Relaxed structures from a DFT study of an ordered alloy with Nb on 1 of 8 Ti sites in TiN (Fm-3m); neutral Ti7NbN8 cell of symmetry Fm-3m, in tension along [100]

They can include metastable forms, forms that only their symmetry keeps from distorting, and reference structures, such as a clean host or a free molecule. Many lattices were held, and may come from another functional.

The crystal with its guest (Ti7NbN8), relaxed in r2SCAN with the lattice free:
{"group": "Fm-3m", "cell": {"a": 8.514}, "sites": [["N", "8c", 0.25, 0.25, 0.25], ["N", "24e", 0, 0, 0.2543], ["Nb", "4a", 0, 0, 0], ["Ti", "4b", 0, 0, 0.5], ["Ti", "24d", 0, 0.25, 0.25]]}

The crystal with its guest (Ti7NbN8), relaxed in r2SCAN with its tensile strain held at 1% and its other strains free:
{"group": "I4/mmm", "cell": {"a": 6.009, "c": 8.599}, "sites": [["N", "4d", 0, 0.5, 0.25], ["N", "4e", 0, 0, 0.254], ["N", "8h", 0.2456, 0.2456, 0.5], ["Nb", "2a", 0, 0, 0], ["Ti", "2b", 0, 0, 0.5], ["Ti", "4c", 0, 0.5, 0], ["Ti", "8f", 0.25, 0.25, 0.25]]}

The crystal with its guest (Ti7NbN8), relaxed in r2SCAN with its tensile strain held at 2.5% and its other strains free:
{"group": "I4/mmm", "cell": {"a": 5.995, "c": 8.727}, "sites": [["N", "4d", 0, 0.5, 0.25], ["N", "4e", 0, 0, 0.2535], ["N", "8h", 0.2455, 0.2455, 0.5], ["Nb", "2a", 0, 0, 0], ["Ti", "2b", 0, 0, 0.5], ["Ti", "4c", 0, 0.5, 0], ["Ti", "8f", 0.25, 0.25, 0.25]]}

The crystal with its guest (Ti7NbN8), relaxed in r2SCAN with its tensile strain held at 5% and its other strains free:
{"group": "I4/mmm", "cell": {"a": 5.972, "c": 8.939}, "sites": [["N", "4d", 0, 0.5, 0.25], ["N", "4e", 0, 0, 0.2526], ["N", "8h", 0.2454, 0.2454, 0.5], ["Nb", "2a", 0, 0, 0], ["Ti", "2b", 0, 0, 0.5], ["Ti", "4c", 0, 0.5, 0], ["Ti", "8f", 0.25, 0.25, 0.25]]}

The crystal with its guest (Ti7NbN8), relaxed in r2SCAN with its tensile strain held at 7.5% and its other strains free:
{"group": "I4/mmm", "cell": {"a": 5.951, "c": 9.152}, "sites": [["N", "4d", 0, 0.5, 0.25], ["N", "4e", 0, 0, 0.2517], ["N", "8h", 0.2452, 0.2452, 0.5], ["Nb", "2a", 0, 0, 0], ["Ti", "2b", 0, 0, 0.5], ["Ti", "4c", 0, 0.5, 0], ["Ti", "8f", 0.25, 0.25, 0.25]]}

The crystal with its guest (Ti7NbN8), relaxed in r2SCAN with its tensile strain held at 10% and its other strains free:
{"group": "I4/mmm", "cell": {"a": 5.932, "c": 9.365}, "sites": [["N", "4d", 0, 0.5, 0.25], ["N", "4e", 0, 0, 0.2506], ["N", "8h", 0.2452, 0.2452, 0.5], ["Nb", "2a", 0, 0, 0], ["Ti", "2b", 0, 0, 0.5], ["Ti", "4c", 0, 0.5, 0], ["Ti", "8f", 0.25, 0.25, 0.25]]}

The crystal with its guest (Ti7NbN8), relaxed in r2SCAN with its tensile strain held at 12.5% and its other strains free:
{"group": "I4/mmm", "cell": {"a": 5.912, "c": 9.578}, "sites": [["N", "4d", 0, 0.5, 0.25], ["N", "4e", 0, 0, 0.2495], ["N", "8h", 0.2452, 0.2452, 0.5], ["Nb", "2a", 0, 0, 0], ["Ti", "2b", 0, 0, 0.5], ["Ti", "4c", 0, 0.5, 0], ["Ti", "8f", 0.25, 0.25, 0.25]]}

The crystal with its guest (Ti7NbN8), relaxed in r2SCAN with its tensile strain held at 15% and its other strains free:
{"group": "I4/mmm", "cell": {"a": 5.89, "c": 9.791}, "sites": [["N", "4d", 0, 0.5, 0.25], ["N", "4e", 0, 0, 0.2483], ["N", "8h", 0.2452, 0.2452, 0.5], ["Nb", "2a", 0, 0, 0], ["Ti", "2b", 0, 0, 0.5], ["Ti", "4c", 0, 0.5, 0], ["Ti", "8f", 0.25, 0.25, 0.25]]}

The crystal with its guest (Ti7NbN8), relaxed in r2SCAN with its tensile strain held at 17.5% and its other strains free:
{"group": "I4/mmm", "cell": {"a": 5.872, "c": 10.004}, "sites": [["N", "4d", 0, 0.5, 0.25], ["N", "4e", 0, 0, 0.2469], ["N", "8h", 0.2453, 0.2453, 0.5], ["Nb", "2a", 0, 0, 0], ["Ti", "2b", 0, 0, 0.5], ["Ti", "4c", 0, 0.5, 0], ["Ti", "8f", 0.25, 0.25, 0.25]]}

The crystal with its guest (Ti7NbN8), relaxed in r2SCAN with its tensile strain held at 13.55% and its other strains free:
{"group": "I4/mmm", "cell": {"a": 5.903, "c": 9.667}, "sites": [["N", "4d", 0, 0.5, 0.25], ["N", "4e", 0, 0, 0.2487], ["N", "8h", 0.2451, 0.2451, 0.5], ["Nb", "2a", 0, 0, 0], ["Ti", "2b", 0, 0, 0.5], ["Ti", "4c", 0, 0.5, 0], ["Ti", "8f", 0.25, 0.25, 0.25]]}

The crystal with its guest (Ti7NbN8), relaxed in PBEsol with the lattice free:
{"group": "Fm-3m", "cell": {"a": 8.458}, "sites": [["N", "8c", 0.25, 0.25, 0.25], ["N", "24e", 0, 0, 0.2458], ["Nb", "4b", 0, 0, 0.5], ["Ti", "4a", 0, 0, 0], ["Ti", "24d", 0, 0.25, 0.25]]}

The crystal with its guest (Ti7NbN8), relaxed in PBEsol with its tensile strain held at 1% and its other strains free:
{"group": "I4/mmm", "cell": {"a": 5.97, "c": 8.543}, "sites": [["N", "4d", 0, 0.5, 0.25], ["N", "4e", 0, 0, 0.2539], ["N", "8h", 0.2457, 0.2457, 0.5], ["Nb", "2a", 0, 0, 0], ["Ti", "2b", 0, 0, 0.5], ["Ti", "4c", 0, 0.5, 0], ["Ti", "8f", 0.25, 0.25, 0.25]]}

The crystal with its guest (Ti7NbN8), relaxed in PBEsol with its tensile strain held at 2.5% and its other strains free:
{"group": "I4/mmm", "cell": {"a": 5.957, "c": 8.67}, "sites": [["N", "4d", 0, 0.5, 0.25], ["N", "4e", 0, 0, 0.2534], ["N", "8h", 0.2456, 0.2456, 0.5], ["Nb", "2a", 0, 0, 0], ["Ti", "2b", 0, 0, 0.5], ["Ti", "4c", 0, 0.5, 0], ["Ti", "8f", 0.25, 0.25, 0.25]]}

The crystal with its guest (Ti7NbN8), relaxed in PBEsol with its tensile strain held at 5% and its other strains free:
{"group": "I4/mmm", "cell": {"a": 5.936, "c": 8.881}, "sites": [["N", "4d", 0, 0.5, 0.25], ["N", "4e", 0, 0, 0.2525], ["N", "8h", 0.2455, 0.2455, 0.5], ["Nb", "2a", 0, 0, 0], ["Ti", "2b", 0, 0, 0.5], ["Ti", "4c", 0, 0.5, 0], ["Ti", "8f", 0.25, 0.25, 0.25]]}

The crystal with its guest (Ti7NbN8), relaxed in PBEsol with its tensile strain held at 7.5% and its other strains free:
{"group": "I4/mmm", "cell": {"a": 5.918, "c": 9.093}, "sites": [["N", "4d", 0, 0.5, 0.25], ["N", "4e", 0, 0, 0.2514], ["N", "8h", 0.2454, 0.2454, 0.5], ["Nb", "2a", 0, 0, 0], ["Ti", "2b", 0, 0, 0.5], ["Ti", "4c", 0, 0.5, 0], ["Ti", "8f", 0.25, 0.25, 0.25]]}

The crystal with its guest (Ti7NbN8), relaxed in PBEsol with its tensile strain held at 10% and its other strains free:
{"group": "I4/mmm", "cell": {"a": 5.898, "c": 9.304}, "sites": [["N", "4d", 0, 0.5, 0.25], ["N", "4e", 0, 0, 0.2504], ["N", "8h", 0.2453, 0.2453, 0.5], ["Nb", "2a", 0, 0, 0], ["Ti", "2b", 0, 0, 0.5], ["Ti", "4c", 0, 0.5, 0], ["Ti", "8f", 0.25, 0.25, 0.25]]}

The crystal with its guest (Ti7NbN8), relaxed in PBEsol with its tensile strain held at 15% and its other strains free:
{"group": "I4/mmm", "cell": {"a": 5.857, "c": 9.727}, "sites": [["N", "4d", 0, 0.5, 0.25], ["N", "4e", 0, 0, 0.2481], ["N", "8h", 0.2453, 0.2453, 0.5], ["Nb", "2a", 0, 0, 0], ["Ti", "2b", 0, 0, 0.5], ["Ti", "4c", 0, 0.5, 0], ["Ti", "8f", 0.25, 0.25, 0.25]]}

The crystal with its guest (Ti7NbN8), relaxed in PBEsol with its tensile strain held at 17.5% and its other strains free:
{"group": "I4/mmm", "cell": {"a": 5.839, "c": 9.938}, "sites": [["N", "4d", 0, 0.5, 0.25], ["N", "4e", 0, 0, 0.2465], ["N", "8h", 0.2454, 0.2454, 0.5], ["Nb", "2a", 0, 0, 0], ["Ti", "2b", 0, 0, 0.5], ["Ti", "4c", 0, 0.5, 0], ["Ti", "8f", 0.25, 0.25, 0.25]]}

The crystal with its guest (Ti7NbN8), relaxed in PBEsol with its tensile strain held at 12.5% and its other strains free:
{"group": "I4/mmm", "cell": {"a": 5.878, "c": 9.516}, "sites": [["N", "4d", 0, 0.5, 0.25], ["N", "4e", 0, 0, 0.2491], ["N", "8h", 0.2453, 0.2453, 0.5], ["Nb", "2a", 0, 0, 0], ["Ti", "2b", 0, 0, 0.5], ["Ti", "4c", 0, 0.5, 0], ["Ti", "8f", 0.25, 0.25, 0.25]]}

The crystal with its guest (Ti7NbN8), relaxed in RPBE with the lattice free:
{"group": "Fm-3m", "cell": {"a": 8.593}, "sites": [["N", "8c", 0.25, 0.25, 0.25], ["N", "24e", 0, 0, 0.254], ["Nb", "4a", 0, 0, 0], ["Ti", "4b", 0, 0, 0.5], ["Ti", "24d", 0, 0.25, 0.25]]}

The crystal with its guest (Ti7NbN8), relaxed in RPBE with its tensile strain held at 1% and its other strains free:
{"group": "I4/mmm", "cell": {"a": 6.065, "c": 8.679}, "sites": [["N", "4d", 0, 0.5, 0.25], ["N", "4e", 0, 0, 0.2536], ["N", "8h", 0.246, 0.246, 0.5], ["Nb", "2a", 0, 0, 0], ["Ti", "2b", 0, 0, 0.5], ["Ti", "4c", 0, 0.5, 0], ["Ti", "8f", 0.25, 0.25, 0.25]]}

The crystal with its guest (Ti7NbN8), relaxed in RPBE with its tensile strain held at 2.5% and its other strains free:
{"group": "I4/mmm", "cell": {"a": 6.05, "c": 8.808}, "sites": [["N", "4d", 0, 0.5, 0.25], ["N", "4e", 0, 0, 0.2531], ["N", "8h", 0.2459, 0.2459, 0.5], ["Nb", "2a", 0, 0, 0], ["Ti", "2b", 0, 0, 0.5], ["Ti", "4c", 0, 0.5, 0], ["Ti", "8f", 0.25, 0.25, 0.25]]}

The crystal with its guest (Ti7NbN8), relaxed in RPBE with its tensile strain held at 5% and its other strains free:
{"group": "I4/mmm", "cell": {"a": 6.027, "c": 9.023}, "sites": [["N", "4d", 0, 0.5, 0.25], ["N", "4e", 0, 0, 0.2522], ["N", "8h", 0.2457, 0.2457, 0.5], ["Nb", "2a", 0, 0, 0], ["Ti", "2b", 0, 0, 0.5], ["Ti", "4c", 0, 0.5, 0], ["Ti", "8f", 0.25, 0.25, 0.25]]}

The crystal with its guest (Ti7NbN8), relaxed in RPBE with its tensile strain held at 7.5% and its other strains free:
{"group": "I4/mmm", "cell": {"a": 6.006, "c": 9.238}, "sites": [["N", "4d", 0, 0.5, 0.25], ["N", "4e", 0, 0, 0.2511], ["N", "8h", 0.2456, 0.2456, 0.5], ["Nb", "2a", 0, 0, 0], ["Ti", "2b", 0, 0, 0.5], ["Ti", "4c", 0, 0.5, 0], ["Ti", "8f", 0.25, 0.25, 0.25]]}

The crystal with its guest (Ti7NbN8), relaxed in RPBE with its tensile strain held at 10% and its other strains free:
{"group": "I4/mmm", "cell": {"a": 5.984, "c": 9.453}, "sites": [["N", "4d", 0, 0.5, 0.25], ["N", "4e", 0, 0, 0.2501], ["N", "8h", 0.2455, 0.2455, 0.5], ["Nb", "2a", 0, 0, 0], ["Ti", "2b", 0, 0, 0.5], ["Ti", "4c", 0, 0.5, 0], ["Ti", "8f", 0.25, 0.25, 0.25]]}

The crystal with its guest (Ti7NbN8), relaxed in RPBE with its tensile strain held at 15% and its other strains free:
{"group": "I4/mmm", "cell": {"a": 5.941, "c": 9.882}, "sites": [["N", "4d", 0, 0.5, 0.25], ["N", "4e", 0, 0, 0.2478], ["N", "8h", 0.2455, 0.2455, 0.5], ["Nb", "2a", 0, 0, 0], ["Ti", "2b", 0, 0, 0.5], ["Ti", "4c", 0, 0.5, 0], ["Ti", "8f", 0.25, 0.25, 0.25]]}

The crystal with its guest (Ti7NbN8), relaxed in RPBE with its tensile strain held at 17.5% and its other strains free:
{"group": "I4/mmm", "cell": {"a": 5.921, "c": 10.097}, "sites": [["N", "4d", 0, 0.5, 0.25], ["N", "4e", 0, 0, 0.2464], ["N", "8h", 0.2456, 0.2456, 0.5], ["Nb", "2a", 0, 0, 0], ["Ti", "2b", 0, 0, 0.5], ["Ti", "4c", 0, 0.5, 0], ["Ti", "8f", 0.25, 0.25, 0.25]]}

The crystal with its guest (Ti7NbN8), relaxed in RPBE with its tensile strain held at 12.5% and its other strains free:
{"group": "I4/mmm", "cell": {"a": 5.962, "c": 9.667}, "sites": [["N", "4d", 0, 0.5, 0.25], ["N", "4e", 0, 0, 0.249], ["N", "8h", 0.2455, 0.2455, 0.5], ["Nb", "2a", 0, 0, 0], ["Ti", "2b", 0, 0, 0.5], ["Ti", "4c", 0, 0.5, 0], ["Ti", "8f", 0.25, 0.25, 0.25]]}
